First-principles data

* Co1 Ni2 Pt1 Si4 (Pm): SevenNet-0 (machine-learned potential) lowest optical phonon frequency at Γ (imaginary shown as negative) 90.00 cm^-1
* Fe1 Ge2 O6 Rb2 (C222<sub>1</sub>): PBE+U unit cell dimension a 6.702 Å, unit-cell parameter b 10.15 Å, unit-cell edge length c 11.25 Å
* willemite-II silicon nitride (I-43d), +2% uniaxial deformation along [001]: DFT (PBE) lowest optical phonon frequency at Γ (imaginary shown as negative) 274.8 cm^-1, ⟨ε<sub>∞</sub>⟩ 4.712, direction-averaged n(0) 2.171, Δn (n<sub>e</sub> − n<sub>o</sub>) 0.011; vs experimental value: unstrained Si3N4 (amorphous): electronic permittivity 3.8; unstrained Si3N4 (amorphous, noncrystalline): refractive index 2.022 (at 619.9 nm)
* Al3 As2 In3 Sb4 (Cm), +1.5% uniaxial deformation along [001]: SevenNet-0 (machine-learned potential) volume 31 A^3/atom
* F4 In1 Mn1 (I4/mcm): PBE+U unit cell dimension a 5.527 Å, unit-cell edge length c 12.72 Å
* ordered In<sub>0.5</sub>Sc<sub>0.5</sub>N (P4/mmm): WC formation energy -0.9 eV per atom
* As1 In3 Sb2 (Imm2): DFT (PBEsol) lowest optical phonon frequency at Γ (imaginary shown as negative) 38.45 cm^-1
* B2 In2 P1 Sb3 (P3m1): DFT (PBEsol) volume 23 A^3/atom